Simulation summary

Task: estimate the PBEsol ΔSCF on r2SCAN+rVV10 geometries result for a surface Co atom (bonded to 9 Co, and to C of the adsorbate; 0.1 Å above the adsorbate-free surface's top heavy atom; one of 2 alike) beside reacted RuCp2 (split into C10H9Ru (on Co) and H (on Co)) on pristine Co(0001) (coverage 1.19 per nm²) (remark: its lab check passed, but had no case like this; other products may be lower; about the mean of a spin-split line).
Answer: core-level Co 2p3/2 binding-energy shift (relative to the substrate's own line) -0.21 eV

Q: What does RPBE//r2SCAN+rVV10 give for an inhibitor layer of aniline (bound by aniline → C6H6N* + ½ H2) on Ru(0001), with a quarter layer of O in hcp hollows (2×2) (1.76 nm² cell) (remark: r2SCAN+rVV10 missed its lab check on layers' densities and losses)?
A: The saturation coverage (until sites run out or further molecules gain over 0.6 eV less than the first) is 3.4 molecules per nm².

Task: estimate the ωB97M-V/SMD//B3LYP-D4 result for the first transition state in the aqueous cleavage of the Si-O bond of SiF3-OSiH3 (a cluster model of SiO2) by HF with HCl (3 further explicit waters, etchant at 1 mol/L, its parts already together, associative path; at this point: Si-F forms and H transfer).
Answer: Si-O Wiberg bond order (bond to the leaving group) 0.78, intrinsic atomic orbital charge on the central Si 2.09 e, intrinsic atomic orbital charge on the leaving O -1.02 e and Si-F Wiberg bond order (forming bond) 0.18

Q: What does PBEsol give for tetragonal (P42/nmc) Hf0.5Zr0.5O2:Gd with Gd at a cation-site fraction of 6.25% and compensating V_O at an O-site fraction of 1.56% (clamped to the polar phase's (111) plane at +1% biaxial strain, in its own lowest orientation, one quasi-random Hf15Zr15Gd2O63 cell) (remark: not checked against measurements; the tetragonal cell is distorted, and is tetragonal only on average)?
A: The shortest edge of the pseudocubic cell is 5.101 Å, the middle edge of the pseudocubic cell is 5.110 Å and the longest edge of the pseudocubic cell is 5.199 Å.

Task: estimate the CCSD(T)//ωB97X-D3(BJ) result for the gas-phase dissociative ionization e⁻ + SbH2(SH) → SbH(SH) + H⁺ + 2 e⁻ (remark: not checked against measurements).
Answer: thermochemical threshold energy at 0 K 16.26 eV

Q: What does PBEsol give for interstitial O in Rh (Fm-3m) (in the lowest form on its migration path) (remark: this method missed its lab check)?
A: The relaxation volume is 11.4 Å³.

Q: What does detailed balance with unit sticking on RPBE//rev-vdW-DF2 give for AlH(CH3)Cl adsorbate on RuAl(100), Al-terminated (remark: the same calculation in rev-vdW-DF2 missed its lab check on binding energies)?
A: The log10 of the desorption rate constant in s⁻¹ (200 °C) is 1.8, the log10 of the desorption rate constant in s⁻¹ (300 °C) is 4.6 and the log10 of the desorption rate constant in s⁻¹ (400 °C) is 6.5.

Task: estimate the harmonic transition-state theory on r2SCAN+rVV10//rev-vdW-DF2 result for splitting of chemisorbed CCN into adsorbed C2 and a nitrogen adatom on Al-terminated θ-CuAl2(001) (remark: the same calculation in rev-vdW-DF2 missed its lab check on barriers).
Answer: log10 of the forward rate constant in s⁻¹ (200 °C) -5.9, log10 of the forward rate constant in s⁻¹ (300 °C) -2.6, log10 of the forward rate constant in s⁻¹ (400 °C) -0.3 and log10 of the backward rate constant in s⁻¹ (300 °C, per site at unit coverages) -3.4

Task: estimate the r2SCAN result for an In atom (bonded to 6 O; 2.94 Å from the defect) at interstitial H (charge +1; as a hydroxyl; nearest metals Ga at 2.3 Å, In at 2.6 Å, Ga at 2.6 Å, Zn at 2.7 Å and Ga at 2.9 Å) in InGaZnO4 in the amorphous phase (remark: such values missed their lab check, which had only other elements; a learned potential made the glass).
Answer: quadrupole coupling C_Q of ¹¹⁵In -150 MHz and field-gradient asymmetry η 0.75

Task: estimate the r2SCAN+rVV10 result for the reaction O-H* + Ru(tmm)(CO)3 → O-Ru(CO)3(tmm·H)* (Ru(tmm)(CO)3 = tricarbonyl(trimethylenemethane)ruthenium) at a full inhibitor layer of butyl(dimethylamino)dimethylsilane (bound by SiMe2(nBu)(NMe2) + H* → SiC6H15* + C2H7N; 2.1 per nm²) on amorphous SiO2 with 4.1 OH/nm² (1.45 nm² cell) (remark: not checked against measurements; from a constrained structure, not a true saddle; one patch of a glass that a learned potential made; the slab has a lower form).
Answer: transition-state energy (relative to the separated reactants) 1.11 eV, activation barrier (from the adsorbed state) 1.53 eV and shift of the transition-state energy by the inhibitor (inhibited less uninhibited surface, each at its best site) 0.95 eV

Q: What does r2SCAN give for an ordered alloy formed by replacing 1 out of every 8 Si atoms with Sn in silicon (Fd-3m) (neutral Si7Sn cell of symmetry P-43m, in shear on (111) along [11-2], other stresses relaxed)?
A: The strain energy (at 21% shear strain) is 120.6 meV/atom, the strain energy (at 24.5% shear strain) is 154.4 meV/atom, the strain energy (at 28% shear strain) is 190.0 meV/atom, the strain energy (at 31.5% shear strain) is 226.6 meV/atom and the strain energy (at 35% shear strain) is 262.4 meV/atom.

Q: What does rev-vdW-DF2 give for the band of the scissor of NH2 bonded to Si (6 modes per cell) at the reacting site after the step N-H* + MoF6 → N-MoF5* + HF on NH2/NH-terminated β-Si3N4(0001) (6.0 NH2 nm⁻², 6.0 NH nm⁻²) (1.5 nm² cell) (remark: not checked against measurements; the product may have lower forms)?
A: The infrared intensity (per cell, field normal to the surface) is 140 km/mol.

Q: What does rev-vdW-DF2 on r2SCAN+rVV10 geometries give for the reaction Si-O + HF → Si-F + H-O of one molecule with one Si-O bond in fluorosilicate glass (SiOF) with 7% F (modelled as Si36F8O68) (at one 1.63 Å bond picked for a low transition state, with the attacked Si bonded to 4 O, and the leaving O to 2 Si at an angle of 132° to the bond) (remark: the same calculation in r2SCAN+rVV10 missed its lab check on reaction energies; the glass is a bond-switching model)?
A: The reaction energy (from the free gas and the empty glass, negative if favourable) is 0.25 eV.

Q: What does ωB97M-V//ωB97X-D3(BJ) give for the gas-phase dissociative ionization e⁻ + AlMe3(PH3) → AlMe3 + PH3⁺ + 2 e⁻ (remark: not checked against measurements)?
A: The thermochemical threshold energy at 0 K is 10.21 eV.

Task: estimate the r2SCAN+rVV10 result for the reaction Ge2H6(g) → GeH3* + GeH3* (dissociative adsorption; the two halves go to facing atoms of two dimer rows) at whichever two nearby dimer atoms give the lowest path (bare Ge and bare Ge) on clean Si(001)-2×1, with its top layer of Ge (2.36 nm² cell).
Answer: Ge-Ge distance at the transition state (a bond that the reaction forms, shorter of two) 2.73 Å, Ge-Ge distance at the transition state (a bond that the reaction forms, longer of two) 2.91 Å, Ge-Ge distance at the transition state (a bond that the reaction breaks) 2.68 Å and lower bound on the transition state's imaginary frequency 116 cm-1

Task: estimate the r2SCAN+rVV10 on rev-vdW-DF2 geometries result for an ordered monolayer of the thiol C12H10S (R-SH → RS* + ½ H2, R = biphenyl-4-yl) on pristine Cu(111) (5.21 molecules per nm², 2 per cell) (remark: not checked against measurements; without the metal adatoms that real thiolates bind).
Answer: reaction energy per molecule (from the uncoated surface and the gas, negative if favourable) -1.56 eV

Q: What does r2SCAN + Landauer transport give for the CuAl–Cl–CuAl sandwich with C2/m-structure (010) leads and 7.4 interlayer atoms per nm² (listed from the bottom up, close-packed rows parallel) (remark: this method missed its lab check on sharp joins of pure metals; an idealized interface; a lower structure may exist)?
A: The specific resistance is 23.7 fΩ m², the mean electron reflection probability is 93.7 % and the Landauer conductance per area is 0.03951 ×10¹⁵ S/m².

Task: estimate the r2SCAN result for the Ru_i defect in alpha-aluminum oxide (R-3c) (net spin 2 μB at charge 0 and 1 μB at charge -1) (remark: the spin is unsure; one charge is never the lowest (negative U); this method missed its lab check).
Answer: transition level above valence band (0/-1) 5.83 eV and transition level below conduction band (0/-1) 1.32 eV

Task: estimate the r2SCAN with a full core hole result for an O atom (neighbours Zn at 1.90 Å (which has 4 O), In at 2.10 Å (6 O), In at 2.21 Å (6 O)) in amorphous In-Ga-Zn-O (In:Ga:Zn = 1:1:2) (defect-free, quenched sample 1, 1 eV broadening, energy scale calibrated to ZnO's measured peak) (remark: such values missed their lab check; a learned potential made the glass).
Answer: onset of the O K-edge absorption (where the cross-section reaches 0.25 Mb) 531.17 eV, centroid of the O K-edge absorption (over 528 to 548 eV) 538.16 eV, peak energy of the O K-edge absorption (1st of 2 peaks) 533.1 eV and peak energy of the O K-edge absorption (2nd of 2 peaks) 538.0 eV

Task: estimate the r2SCAN+rVV10 result for tetragonal (P42/nmc) Hf0.5Zr0.5O2:Bi with Bi at a cation-site fraction of 18.8% and compensating V_O at an O-site fraction of 4.69% (stress-free, one quasi-random Hf13Zr13Bi6O61 cell) (remark: this method missed its lab check; the tetragonal cell is distorted, and is tetragonal only on average).
Answer: energy relative to the polar Pca21 phase -23.0 meV per formula unit

Task: estimate the r2SCAN+rVV10 result for initially bare TiN(100), after adsorbing 16.8 O per nm² (0.71 nm² cell) (remark: a rebuilt layer, which a real surface needn't reach; from a provisional projection; the slab may be too thin).
Answer: mean ICOHP of the intact back bonds to N before the modification (lifted surface Ti bonded to 4 O of the added atoms) -3.40 eV and mean ICOHP of the intact back bonds to N after the modification (lifted surface Ti bonded to 4 O of the added atoms) -5.36 eV

Q: What does harmonic transition-state theory on r2SCAN+rVV10//rev-vdW-DF2 give for *CoCl2 + *SiCl3 → *CoCl + *SiCl4 on Si-terminated CoSi2(111) (remark: the same calculation in rev-vdW-DF2 missed its lab check on barriers; further bonds break past the saddle)?
A: The log10 of the forward rate constant in s⁻¹ (200 °C, per site at unit coverages) is -1.6, the log10 of the forward rate constant in s⁻¹ (300 °C, per site at unit coverages) is 0.9, the log10 of the forward rate constant in s⁻¹ (400 °C, per site at unit coverages) is 2.7 and the log10 of the backward rate constant in s⁻¹ (300 °C, per site at unit coverages) is 9.1.

Task: estimate the r2SCAN ΔSCF on r2SCAN+rVV10 geometries result for a Cl atom (in Cl3Mo; bonded to Mo, and to 2 W of the surface) of the adsorbed product of the step MoCl4* → MoCl3* + Cl* (earlier: MoCl5 dissociates at its bond to Cl) on bare W(110) (coverage 0.88 per nm²) (remark: not checked against measurements; the product may have lower forms).
Answer: core-level Cl 2p3/2 binding-energy shift (relative to Cl bonded to H in gaseous HCl, after adding the adsorbate-free surface's work function) -3.60 eV, initial-state part of the Cl 2p3/2 shift (relative to Cl bonded to H in gaseous HCl, after adding the adsorbate-free surface's work function) 0.85 eV and final-state (screening) part of the Cl 2p3/2 shift (relative to Cl bonded to H in gaseous HCl, after adding the adsorbate-free surface's work function) -4.45 eV

Q: What does r2SCAN+rVV10 give for monoclinic (P21/c) HfO2 with Sc on 6.25% of the cation sites, compensating vacancies on 1.56% of the O sites and uncompensated vacancies on 1.56% of the O sites (stress-free, one quasi-random Hf30Sc2O62 cell)?
A: The monoclinic angle is 99.2 degrees and the volume per cation site is 34.18 Å³.

Task: estimate the ωB97M-V//PBE0-D3(BJ) result for the gas-phase reaction SiH2Cl2 + H2O → SiHCl2(OH) + H2 (remark: not checked against measurements; the barrier from the reactants' complex may be much higher).
Answer: activation enthalpy at 298 K (one step, from separated reactants) 132.4 kJ/mol, Gibbs energy of activation at 298 K and 1 bar (one step, from separated reactants) 175 kJ/mol, Gibbs energy of activation at 500 K and 1 bar (one step, from separated reactants) 204 kJ/mol and Gibbs energy of activation at 700 K and 1 bar (one step, from separated reactants) 234 kJ/mol

Q: What does transition-state theory on HSE06-D3(BJ)//r2SCAN+rVV10 give for the reaction O-H* + MoO2Cl2 → O-MoO2Cl* + HCl at a full inhibitor layer of (dimethylamino)trimethylsilane (bound by SiMe3(NMe2) + H* → SiC3H9* + C2H7N; 2.7 per nm²), less one molecule per cell, on amorphous WO3 with 4.1 OH/nm² (model of the native oxide on W) (1.46 nm² cell, gas at 10 Pa) (remark: not checked against measurements; one patch of a glass that a learned potential made; with estimated vibrations)?
A: The log10 of the net rate per site in s⁻¹, ignoring competing reactions (250 °C) is -7.6, the log10 of the net rate per site in s⁻¹, ignoring competing reactions (400 °C) is -6.1 and the log10 of the net rate per site in s⁻¹, ignoring competing reactions (550 °C) is -5.2.

Task: estimate the HSE06 (relaxed in HSE06) result for interstitial hydrogen in amorphous indium gallium zinc oxide (In:Ga:Zn = 2:1:3) (162-atom sample no. 7, Fermi level at the conduction band minimum, against ½H2) (remark: a learned potential made the glass; the activation energy is too high, to judge by measurements).
Answer: lowest formation energy plus long-range migration barrier (charge +1) 0.22 eV

Q: What does ωB97M-V//ωB97X-D3(BJ) give for the appearance of H⁺ from gaseous CF3OCHF2 under electron impact (co-products: CF3OCF2 + 2 e⁻) (parent molecule: difluoromethyl trifluoromethyl ether)?
A: The thermochemical threshold energy at 0 K is 17.91 eV.

Q: What does optB86b-vdW give for a parallel bilayer of BN in Ab Ab stacking (under a vertical pressure of 4 GPa, sites lettered from the bottom, anions in capitals) (remark: not checked against measurements; sensitive to the choice of valence shells)?
A: The energy (enthalpy) relative to Ab Bc stacking is 62.68 meV per unit cell and the interlayer spacing between the facing atomic planes is 3.269 Å.

Task: estimate the LAK on r2SCAN geometries result for a Ga atom (neighbours O at 1.94, 1.94, 2.00 and 2.09 Å; nearest metal Zn at 2.90 Å; 1.97 Å from the defect) with the most spin in its sphere at an O vacancy holding two H (charge +1; as H2; the missing O was bonded to 1 In, 1 Ga and 1 Zn; nearest metals Ga at 2.0 Å, Zn at 2.0 Å, In at 2.9 Å, Ga at 3.1 Å and Ga at 3.2 Å) in amorphous In-Ga-Zn-O (In:Ga:Zn = 1:2:1) (remark: not checked against measurements; a learned potential made the glass; the isotropic part lacks core polarization; this form is never the stable one in HSE06).
Answer: isotropic ⁶⁹Ga hyperfine coupling 2074 MHz, principal ⁶⁹Ga hyperfine value (smallest in size) 2001 MHz, principal ⁶⁹Ga hyperfine value (middle in size) 2002 MHz and principal ⁶⁹Ga hyperfine value (largest in size) 2219 MHz

Task: estimate the r2SCAN+rVV10 result for ZrO2 with the monoclinic P21/c structure and dual cation substitution by Sr (3.12%) and W (3.12%) (stress-free, one quasi-random Zr30SrWO64 cell) (remark: not checked against measurements).
Answer: Hill bulk modulus 158 GPa and Hill shear modulus 90 GPa

Q: What does LAK on r2SCAN geometries give for an O atom (bonded to 4 In; 3.68 Å from the defect) at interstitial H (charge -1; as a hydroxyl; nearest metals Zn at 2.3 Å, Zn at 2.4 Å, Zn at 2.5 Å, In at 2.8 Å and Zn at 3.0 Å) in amorphous InZnO_x (In/Zn = 1/2) (remark: such values missed their lab check; a learned potential made the glass; metals trap two of the electrons, and in HSE06 such forms are almost never as stable as charge +1)?
A: The quadrupole coupling C_Q of ¹⁷O is 4.31 MHz.